## Sb5Se5S2 (C2/m)
r2SCAN+rVV10 results
first (lowest) plasmon energy: 16.97 eV
spectral width of the indefinite-permittivity range: 0.41 eV